Calculated properties

Within DFT-HSE06, tetragonal BeAl₂SiO₆ [P4₂/nmc] is found to have a calculated smallest valence-to-conduction band separation at the same k-point of 7.88 eV.
Within DFT-HSE06, Cu2ZnSnSe2S2 [Fmm2] is found to have a calculated band gap of 0.84 eV.
tetragonal Ba₈ZrTi₇O₂₄ [I4mm] was studied in r2SCANh, where its mean atomic volume equals 13.1 Å³ per atom.
Within Boltzmann equation in PET-MAD, on a structure that the potential relaxed and DFT didn't, monoclinic Zn₃P₂O₈ [P2₁/c] (temperature: 300) is found to have a mean phonon thermal conductivity κ_ph at 300 K from the Peierls-Boltzmann equation with a learned interatomic potential of 1.33 W/m·K, a largest eigenvalue of the κ_l tensor at 300 K (MLIP + BTE) of 1.47 W/m·K, a Boltzmann-transport lattice thermal conductivity κ_l along the poorest-conducting direction at 300 K from a machine-learned force field of 1.23 W/m·K, a max-to-min anisotropy ratio of the phonon thermal conductivity at 300 K from BTE calculations with a machine-learned force field of 1.20, a Tr(κ_L)/3 of the isotope-pure crystal at 300 K from the phonon Boltzmann equation with an ML interatomic potential of 1.33 W/m·K and a MLIP-BTE average phonon linewidth normalized by frequency at 300 K of 4.53 %.
Within DFT-r2SCAN, orthorhombic VReB₂ [Amm2] is found to have a ΔH_f of -0.62 eV/atom.
trigonal Ba₃MgCd₅As₆ [P31m] was studied in DFT-HSE06, where its min[E_CB2(k) − E_CB1(k)] for k near the CBM (HSE06, up to 5 eV) equals 0.25 eV, its heavier-carrier mean m* from HSE06 equals 0.33 m₀ and its HSE06 contrast between electron and hole directions equals 1.4.
Within r2SCAN+U, TiV2O7 [Cmmm] is found to have a ΔH_f of -2.56 eV/atom.
trigonal Y₄Mg₃In₁₄Sn₃N₂₄ [P3] was studied in Slack's formula on r2SCAN's elastic constants, where its κ_lat at 300 K from Slack's equation equals 2.1 W/m·K.
Within r2SCAN+rVV10, triclinic CuBe₃AlTe₅ [P1] (temperature: 300) is found to have a r2SCAN-BTE phonon thermal conductivity at 300 K, maximised over all directions of 18.36 W/m·K, a Tr(κ_L)/3 of the isotopically pure material at 300 K (BTE, r2SCAN functional) of 18.97 W/m·K, a fractional four-phonon contribution to the inverse lifetime of heat-carrying phonons at 300 K from Boltzmann transport theory at the r2SCAN level of 8.3 %, a phonon mean-free-path at a normalised accumulated thermal conductivity of 0.5 at 300 K (Peierls–Boltzmann equation, r²SCAN) of 209.3 nm, a lattice thermal conductivity along the a axis at 300 K from the Boltzmann transport equation with r2SCAN of 18.05 W/m·K and a lattice thermal conductivity along the b axis at 300 K (BTE, r2SCAN) of 18.09 W/m·K.
Within r2SCAN+rVV10, monoclinic Dy₆MgSc₂HfS₁₄ [P2/m] is found to have a mean atomic volume of 22.7 Å³ per atom.
Within DFT-r2SCAN, NbAl5 [P-62c] is found to have a mean atomic volume of 16.0 Å³ per atom.
a monoclinic SnGeO₄(011) slab [P2/c] was studied in DFT-r2SCAN, where its surface energy per unit area equals 1.38 J m⁻².
triclinic MgNb₆O₁₆ [P1] (wavelength: 589) was studied in HSE06 with independent particles, at long wavelengths, where its long-wavelength refractive index (HSE06-IPA) equals 2.20 and its long-wavelength birefringence in the independent-particle approximation with HSE06 bands equals 0.175.
LaBi2O3Cl3 [P4/nmm] was studied in DFT-HSE06, where its mean atomic volume equals 19.6 Å³ per atom.
trigonal Al₅Nb₃O₁₂ [P3̄c1] was studied in DFT-HSE06, where its calculated smallest valence-to-conduction band separation at the same k-point equals 2.67 eV and its calculated E_g (with SOC) equals 2.57 eV.
Within DFT-r2SCAN, tetragonal Zn₂PdO₃ [P4₂/mmc] is found to have a mean atomic volume of 12.1 Å³ per atom.
orthorhombic Rb₂HfO₃ [Cmcm] was studied in r2SCAN0, where its mean atomic volume equals 19.1 Å³ per atom.
Within DFT-HSE06, tetragonal In₄GaP₅ [I4̄] is found to have a mean atomic volume of 24.5 Å³ per atom.
monoclinic BaSr₂SnSeS₃ [Cm] was studied in r2SCAN+rVV10, where its ΔH_f equals -1.93 eV/atom.
Within Boltzmann equation in r2SCAN, triclinic YScTe₃Se [P1̄] (temperature: 300) is found to have a r2SCAN BTE lattice thermal conductivity at 300 K, averaged over x, y and z of 0.95 W/m·K, a κ_lat along the lowest-conductivity axis (T = 300 K, BTE, r²SCAN) of 0.71 W/m·K, a lattice thermal conductivity anisotropy ratio κ_max/κ_min at 300 K (BTE, r2SCAN) of 1.57, a ⟨Γ/ω⟩ (phonon BTE, r2SCAN, 300 K) of 3.78 % and a fraction of the phonon thermal conductivity carried by interband tunneling at 300 K (r2SCAN BTE) of 17.54 %.
Within DFT-PBEsol, the (10-11) surface of Pt4PbGe6P6 [R-3] is found to have a work function Φ of 4.45 eV.
rhombohedral ZnPd₃O₇ [R3̄] was studied in DFT-r2SCAN, where its bulk modulus B_0 equals 103 GPa.
LiBaMgGaS4 [I-4] was studied in DFT-r2SCAN, where its volumetric mass density equals 3.30 g cm⁻³, its E_compound − E_competing phases equals 30 meV atom⁻¹ and its cohesive energy of the solid equals 4.09 eV/atom.
tetragonal LiCuO₂ [I4₁/amd] was studied in r2SCAN+U, where its mean atomic volume equals 9.1 Å³ per atom.